Simulation summary

According to r2SCAN+rVV10, monoclinic boron diselenide (BSe2) (No. 14) has an average Bader volume per B atom of 7.6 Å³ and an average Bader volume per Se atom of 32.1 Å³.
According to DFT (r2SCAN), rhombohedral intermetallic La3MgZn4 (No. 166) has an average Bader volume per La atom of 25.0 Å³, an average Bader volume per Mg atom of 9.3 Å³ and an average Bader volume per Zn atom of 28.1 Å³.
At the DFT (r2SCAN) level, rhombohedral ScNbAs2 (scandium niobium arsenide) (No. 160) shows an average Bader volume per Sc atom of 10.8 Å³, an average Bader volume per Nb atom of 15.5 Å³ and an average Bader volume per As atom of 24.9 Å³.
According to DFT (r2SCAN), trigonal Zr10GaSb6 (zirconium gallium antimonide) (No. 162) has an average Bader volume per Zr atom of 17.0 Å³, an average Bader volume per Ga atom of 23.2 Å³ and an average Bader volume per Sb atom of 29.6 Å³.